Calculated properties

According to r2SCAN, FeCo2 (C2/m, monoclinic) has a site-resolved magnetic moment (Fe) of 2.94 μB.